First-principles data

Within PBEsol, trigonal Nb₂Co₈NiTi (P3m1, trigonal) is found to have a magnetic moment per atom of 0.12 μB per atom.
SiF4 (Fdd2) was studied in PBE0, where its calculated band gap equals 10.79 eV.
rhombohedral Cd₃Al₂Se₆ (R3, rhombohedral) was studied in MACE-MPA-0 (machine-learned potential), where its frequency of the lowest Γ-point optical mode (negative values denote imaginary frequencies) equals 39.64 1/cm.
Within r²SCAN, cubic UNiCu₄ (F4̄3m, cubic) (remark: doubtful: the gap is so narrow that the bands may be inverted) is found to have an electron band mass of 7.64 m₀.
trigonal Cs₂NaAlI₆ (P3̄m1, trigonal) was studied in LDA (remark: doubtful: it includes the strain energy of another functional's geometry), where its ΔH_f equals -1.46 eV atom⁻¹.
ZrSeTe (I212121) (+1% uniaxial strain along [010], other dimensions held) was studied in evGW0@r²SCAN, where its calculated minimum direct energy gap equals 2.728 eV and its median optical excitation energy equals 5.150 eV.
Within HSE06, rhombohedral Na₄CdAs₂ (R3̄m, rhombohedral) is found to have a volume of 28.7 Å³ per atom.
Within r²SCAN+rVV10, monoclinic Mn₃FeSn₂F₁₂ (C2, monoclinic) is found to have a magnetic moment per atom of 1.06 μB per atom.